Calculations on a neutral Fe vacancy in CaLaFe2O6 (R32) (40-atom cell, from the pure elements) with BEEF-vdW (remark: doubtful: it includes the strain energy of another functional's geometry) yield a formation energy E$_f$ of 3.0 eV.

Calculations on Ga4AlPSb4 (Imm2) with r²SCAN yield a length of lattice vector a of 4.248 Å, a b-axis lattice constant of 4.255 Å, a lattice parameter c of 29.91 Å, a volumetric mass density of 5.062 g/cm^3, a mean nearest-neighbor separation of 2.582 Å and a minimum distance between any two atoms of 2.457 Å.

Calculations on Al$_8$CuNi$_4$Rh (No. 65) with r²SCAN+rVV10 (remark: doubtful: it includes the strain energy of another functional's geometry) yield a formation energy from the elements of -0.2 eV per atom.

With GGA-PBEsol, we obtain for the (110) LaO$_6$OsRa$_2$ surface (No. 225) (9.1 Å film) (remark: not the ground state; doubtful) an E$_{surf}$ of 1.1 J/m^2.

With PET-MAD-S 1.6 (machine-learned potential), we obtain for the (110) surface of CuAl4 (I4/mmm) (4.0 Å film) an E$_{surf}$ of 1.2 J/m^2.

With AM05, we obtain for Ca$_3$FeO$_4$ (No. 221) a density of states N(E) averaged over approximately E$_F$ ± 0.4 eV of 0.402 states/eV per atom, a spin polarization around the Fermi energy of -99.79 % and a largest on-site spin moment of 3.475 μB.

With PBEsol+DMFT, we obtain for Co$_4$Mn (No. 2) a largest paramagnetic-state d-shell local moment at long times of 2.697 μB and a maximum instantaneous local moment of a d shell of 3.110 μB.

With GGA-PBEsol, we obtain for Co replacing Ag (Co$_\text{Ag}$) in Ag$_3$NO$_3$Se (No. 161) (1 in 12) a substitution energy E$_{sub}$ of 0.7 eV.

With HSE, we obtain for the (110) AuZn$_2$Zr surface (No. 225) (9.0 Å film) (remark: doubtful) a density of states N(E) averaged over approximately E$_F$ ± 0.2 eV of 0.388 states/eV per atom.

Calculations on a free-standing 2D crystal of At$_2$FLa (No. 160) (2 layers) with r²SCAN+D3(BJ) (remark: doubtful: the result may have an error that comes from the set-up or the analysis) yield an EA of 3.5 eV.

Calculations on NiTa$_3$V$_2$ (No. 65) with HSE yield a density of states N(E) averaged over approximately E$_F$ ± 0.4 eV of 0.784 states/eV per atom.

Calculations on a neutral P-on-In antisite (next to 1 N) in In4NP3 (Pmm2) (32-atom cell) with r²SCAN (remark: doubtful: the result may have an error that comes from the set-up or the analysis) yield a mean outward relaxation of the nearest neighbours around the defect of -0.157 Å.

Calculations on the (010) surface of Cu2HgSiS3Se (Cm) (15.5 Å film) with GGA-PBEsol yield an E$_{surf}$ of 0.5 J/m^2.

With GGA-PBEsol, we obtain for N replacing Se (N$_\text{Se}$) in stannite copper cadmium germanium selenide (1 in 16) a substitution energy E$_{sub}$ of 1.8 eV.

Calculations on HfN$_4$Sc$_4$ (No. 87) with GGA-PBEsol yield a formation energy from the elements of -1.9 eV per atom.

Calculations on F$_2$OSb$_2$Sr$_2$Zr$_2$ (No. 139) with SevenNet-0 (machine-learned potential) yield a K$_0$ of 75 GPa.